{"compound": "Sr2PdIn3", "space_group": "Cm", "method": "r2SCAN meta-GGA", "rigidity modulus [GPa]": 21.4, "E [GPa]": 55.6, "lateral contraction ratio ν": 0.30, "crystallographic density Dx [g/cm3]": 6.26, "incompressibility K [GPa]": 45.5, "universal anisotropy": 0.88}